Calculated properties

r²SCAN run on HfTi2SnC in P4/mmm finished: ⟨q_Bader⟩(Hf) = 1.39 e, ⟨q_Bader⟩(Ti) = 1.24 e, ⟨q_Bader⟩(Sn) = -1.57 e, ⟨q_Bader⟩(C) = -2.30 e
r²SCAN run on Ta2NiPd6 in P42/mnm finished: ⟨q_Bader⟩(Ta) = 1.57 e, ⟨q_Bader⟩(Ni) = -0.13 e, ⟨q_Bader⟩(Pd) = -0.50 e
r²SCAN run on GaPOS3 in P1 finished: ⟨q_Bader⟩(Ga) = 1.49 e, ⟨q_Bader⟩(P) = 2.25 e, ⟨q_Bader⟩(O) = -1.46 e, ⟨q_Bader⟩(S) = -0.76 e
r2SCAN+rVV10 run on Cs2U3S8 in C2/m finished: ⟨q_Bader⟩(Cs) = 0.85 e, ⟨q_Bader⟩(U) = 2.17 e, ⟨q_Bader⟩(S) = -1.02 e
r²SCAN run on Mo13Cr3 in Amm2 finished: ⟨q_Bader⟩(Mo) = -0.06 e, ⟨q_Bader⟩(Cr) = 0.27 e
r²SCAN run on AgTaF6 in C2/m finished: ⟨q_Bader⟩(Ag) = 0.87 e, ⟨q_Bader⟩(Ta) = 3.29 e, ⟨q_Bader⟩(F) = -0.69 e
r2SCAN+rVV10 run on C16H17IN2O3 in P-1 finished: ⟨q_Bader⟩(C) = 0.27 e, ⟨q_Bader⟩(H) = 0.12 e, ⟨q_Bader⟩(O) = -1.25 e, ⟨q_Bader⟩(N) = -1.34 e, ⟨q_Bader⟩(I) = 0.16 e
r2SCAN+rVV10 run on C8H7BF3K in Pca21 finished: ⟨q_Bader⟩(K) = 0.92 e, ⟨q_Bader⟩(B) = 2.38 e, ⟨q_Bader⟩(C) = -0.13 e, ⟨q_Bader⟩(H) = 0.05 e, ⟨q_Bader⟩(F) = -0.86 e
r²SCAN run on HgZnP2O7 in C2 finished: ⟨q_Bader⟩(Hg) = 1.24 e, ⟨q_Bader⟩(Zn) = 1.50 e, ⟨q_Bader⟩(P) = 3.88 e, ⟨q_Bader⟩(O) = -1.50 e
r²SCAN run on TiVC in Pnma finished: ⟨q_Bader⟩(Ti) = 1.30 e, ⟨q_Bader⟩(V) = 0.65 e, ⟨q_Bader⟩(C) = -1.95 e
r2SCAN+U run on Co3Ti(PO4)4 in Pm finished: ⟨q_Bader⟩(Co) = 1.73 e, ⟨q_Bader⟩(Ti) = 2.45 e, ⟨q_Bader⟩(P) = 3.87 e, ⟨q_Bader⟩(O) = -1.45 e
r2SCAN+rVV10 run on K4La3CeTe8 in R-3m finished: ⟨q_Bader⟩(K) = 0.80 e, ⟨q_Bader⟩(La) = 1.76 e, ⟨q_Bader⟩(Ce) = 1.72 e, ⟨q_Bader⟩(Te) = -1.28 e
r²SCAN run on Ba2Au6ZnGa in R-3m finished: ⟨q_Bader⟩(Ba) = 1.41 e, ⟨q_Bader⟩(Au) = -0.66 e, ⟨q_Bader⟩(Zn) = 0.49 e, ⟨q_Bader⟩(Ga) = 0.66 e
r²SCAN run on Zr4PtAl in I422 finished: ⟨q_Bader⟩(Zr) = 0.79 e, ⟨q_Bader⟩(Pt) = -2.63 e, ⟨q_Bader⟩(Al) = -0.54 e
r²SCAN run on BaMgAg2In in I-4m2 finished: ⟨q_Bader⟩(Ba) = 1.26 e, ⟨q_Bader⟩(Mg) = 1.33 e, ⟨q_Bader⟩(Ag) = -1.12 e, ⟨q_Bader⟩(In) = -0.35 e
r2SCAN+rVV10 run on TlPbI2Cl in Cmcm finished: ⟨q_Bader⟩(Tl) = 0.67 e, ⟨q_Bader⟩(Pb) = 1.12 e, ⟨q_Bader⟩(I) = -0.54 e, ⟨q_Bader⟩(Cl) = -0.71 e
r²SCAN run on Ba12MgZn5 in Immm finished: ⟨q_Bader⟩(Ba) = 0.79 e, ⟨q_Bader⟩(Mg) = -1.62 e, ⟨q_Bader⟩(Zn) = -1.42 e
r2SCAN+U run on NiCr3(SO4)6 in R3 finished: ⟨q_Bader⟩(Ni) = 1.51 e, ⟨q_Bader⟩(Cr) = 2.08 e, ⟨q_Bader⟩(S) = 4.14 e, ⟨q_Bader⟩(O) = -1.36 e
r2SCAN+rVV10 run on Ba2CdAs2 in Cmc21 finished: ⟨q_Bader⟩(Ba) = 1.30 e, ⟨q_Bader⟩(Cd) = 0.29 e, ⟨q_Bader⟩(As) = -1.45 e
r2SCAN+rVV10 run on La8Bi3AsTe4 in R-3m finished: ⟨q_Bader⟩(La) = 1.54 e, ⟨q_Bader⟩(Bi) = -1.62 e, ⟨q_Bader⟩(As) = -1.84 e, ⟨q_Bader⟩(Te) = -1.41 e
r²SCAN run on Au6AlGe2 in C2/m finished: ⟨q_Bader⟩(Au) = -0.46 e, ⟨q_Bader⟩(Al) = 1.86 e, ⟨q_Bader⟩(Ge) = 0.44 e
r²SCAN run on ScRu2Sn in Fm-3m finished: ⟨q_Bader⟩(Sc) = 1.55 e, ⟨q_Bader⟩(Ru) = -0.94 e, ⟨q_Bader⟩(Sn) = 0.33 e
r²SCAN run on MgIrZn in Imma finished: ⟨q_Bader⟩(Mg) = 1.61 e, ⟨q_Bader⟩(Ir) = -1.70 e, ⟨q_Bader⟩(Zn) = 0.09 e
r²SCAN run on Zr2RhGa3 in Cm finished: ⟨q_Bader⟩(Zr) = 1.49 e, ⟨q_Bader⟩(Rh) = -1.44 e, ⟨q_Bader⟩(Ga) = -0.52 e